Simulation summary

Q: What does transition-state theory on r²SCAN+rVV10 give for a single Mo adatom on Mo(110) with the in-plane lattice compressed by 1.5% in both directions (remark: not checked against measurements)?
A: The hopping rate per path in the easiest direction at 25 °C is 260 s⁻¹, the hopping rate per path in the easiest direction at 100 °C is 25000 s⁻¹, the hopping rate per path in the easiest direction at 250 °C is 4.7e+06 s⁻¹ and the hopping rate per path in the easiest direction at 400 °C is 8.4e+07 s⁻¹.